When rhombohedral W3Te4 (10-11) [R-3] (14.1 Å thick) is calculated with HSE06 (remark: doubtful: it includes the strain energy of another functional's geometry), the surface energy is 0.3 J/m².

We ran HSE06 on the B_{i} (q = 0) defect in monoclinic Hf5Te8 [C2/m] (26-atom supercell) and found that its density of states within about 0.4 eV of the Fermi level is 0.337 states/eV per atom.

When trigonal Mg2LaAs2 (11-20) [P-3m1] (10.9 Å thick) is calculated with r2SCAN+SOC (remark: doubtful: it includes the strain energy of another functional's geometry), the surface energy is 0.9 J/m².

When the Hf_{Ag} defect (site 1 of 2) in 4H hexagonal elemental silver (1 of 36 replaced) is calculated with r2SCAN, the lattice constant a is 2.912 Å, the lattice constant c is 9.477 Å, the mean distance from the doped site to its 12 nearest neighbours is 2.913 Å and the change in volume per atom is 0.470 %.

When a (100) film of BaMnFeP2 (about 8 Å thick, with Co for the outermost Mn) is calculated with vdW-DF2, the density of states within about 0.2 eV of the Fermi level is 0.606 states/eV per atom, the spin polarisation near the Fermi level is 2.03 % and the largest spin moment on one atom is 1.885 μB.

We ran PBEsol on a neutral O vacancy (next to 1 Ni) in Ba2NiO4 [I4/mmm] (35-atom cell) and found that its density of states within about 0.4 eV of the Fermi level is 0.707 states/eV per atom.

We ran HSE06 on the v_{Ti} (q = 0) defect (site 2 of 2) in hexagonal Ti4AuGaC2 [P-6m2] (32-atom supercell) (remark: doubtful: the average over energy may be far from the value at the Fermi level itself, and can even change the other way) and found that its density of states within about 0.4 eV of the Fermi level is 0.419 states/eV per atom.

We ran PBEsol on tetragonal Rh3Sn (100) [I4/mmm] (7.9 Å thick) and found that its surface energy is 2.0 J/m².

We ran PBEsol on As substituting for Ge (site 3 of 3) in Sn3Ge3Si8 [R3m] (1 in 9) (remark: doubtful: it relaxed to a cell whose proportions differ from the given one's by over 8%) and found that its substitution energy is 0.5 eV.

When the Sn_{Ge} defect (site 1 of 2) in tetragonal SrMgRh2Ge2 [P4mm] (1 of 8 replaced) is calculated with r2SCAN, the substitution energy is 0.3 eV.

We ran r2SCAN on the (100) surface of In3PAs2 [I-4m2] (6.4 Å film) and found that its electron affinity is 4.4 eV.

We ran PET-OMat-S (machine-learned potential) on hexagonal MgFe2 [P63/mmc] and found that its volume is 14 Å³ per atom.

When monoclinic Ni3Pd3C2 [C2] is calculated with r2SCAN+rVV10, the density of states within about 0.4 eV of the Fermi level is 0.483 states/eV per atom.

When a thin (001)-oriented layer of Au3Ga2Al (~10 Å slab cut parallel to {001} of the tetragonal parent structure, with Pt occupying the outermost Au sites) is calculated with r2SCAN, the density of states within about 0.2 eV of the Fermi level is 0.313 states/eV per atom.

When orthorhombic VCoGe [Pnma] is calculated with r2SCAN+rVV10, the calculated band gap is 0.0 eV.

When tetragonal Ti3Pd2 (101) [P4/mmm] (11.2 Å thick) is calculated with rMS-RPBEl, the net moment is 0.3 μB per atom.

When the (10-10) surface of Y3PtPd2In3 [P-62m] (13.1 Å film) is calculated with r2SCAN+SOC, the work function is 3.4 eV.

When BaO (Fm-3m) is measured, the electron affinity is 0.6 eV (approximate, oxide cathode, photoemission and absorption thresholds). When NiAs-type barium monoxide (10-10) (16.2 Å thick) is calculated with mBEEF, the electron affinity is 0.8 eV.

We ran PBEsol on the Mn_{Cu} defect in monoclinic Sr3Cu2Ga7 [C2/m] (1 of 6 replaced) and found that its density of states within about 0.4 eV of the Fermi level is 0.416 states/eV per atom, its spin polarisation near the Fermi level is -5.56 %, its net spin moment of the cell is 3.625 μB and its largest spin moment on one atom is 3.314 μB.

When the v_{Cu} (q = 0) defect in monoclinic Au6Cu2Ga [C2/m] (36-atom supercell) is calculated with HSE06, the density of states within about 0.4 eV of the Fermi level is 0.233 states/eV per atom.

When monoclinic La4PbGeI4 [C2/m] is calculated with MACE-MPA-0+D3(BJ) (machine-learned potential), the bulk modulus is 26 GPa.

When tetragonal VMoTaO6 (100) [P-421m] (9.5 Å thick) is calculated with WC (remark: doubtful: it includes the strain energy of another functional's geometry), the surface energy is 1.5 J/m².

When HgZn2Te3 [Imm2] is calculated with r2SCAN, the energy of formation is -0.4 eV per atom.

When the Sb_{Sn} defect (site 1 of 6) in monoclinic Sn3Ge2 [C2] (1 of 18 replaced) is calculated with HSE06, the density of states within about 0.4 eV of the Fermi level is 0.133 states/eV per atom.

When the In_{Zn} defect in hexagonal CaZn2Ga3 [P6/mmm] (1 of 12 replaced) is calculated with PBEsol, the substitution energy is 0.7 eV.

When rhombohedral RbNaLiAsCl6 [R3] is calculated with PBEsol, the energy of mixing from RbLi2AsCl6 and RbNa2AsCl6 in the R-3 structure is 4.507 meV/atom.

When the S_{O} defect (5-fold site) in Ruddlesden–Popper Li2SrTa2O7 [I4/mmm] (1 of 14 replaced) is calculated with r2SCAN, the lattice constant a is 3.948 Å, the lattice constant c is 19.52 Å, the mean distance from the doped site to its 5 nearest neighbours is 2.284 Å and the change in volume per atom is 7.397 %.

We ran HSE06 on the v_{N} (q = 0) defect (site 1 of 4) in rhombohedral Ti4NbCN4 [R3m] (relative to the pure elements, supercell of 40 atoms) (remark: doubtful: it includes the strain energy of another functional's geometry) and found that its defect formation energy is 2.6 eV.

When Cu substituting for Ru in RuRhNi2Al4 [P4/mmm] (1 in 4) is calculated with TM, the density of states within about 0.4 eV of the Fermi level is 0.437 states/eV per atom.

We ran PBEsol+D3(BJ) on As substituting for Ga (site 1 of 2) in hexagonal Ga2S3 [P61] (1 in 12) (remark: doubtful: it includes the strain energy of another functional's geometry) and found that its substitution energy is 2.2 eV.

When trigonal Zr6MnS2 [P31m] is calculated with HSE06, the density of states within about 0.4 eV of the Fermi level is 0.493 states/eV per atom, the spin polarisation near the Fermi level is 0.86 % and the largest spin moment on one atom is 2.919 μB.

When rhombohedral Sc4HfN4 (10-11) [R-3m] (11.0 Å thick) is calculated with HSE06 (remark: doubtful: it includes the strain energy of another functional's geometry), the surface energy is 2.3 J/m².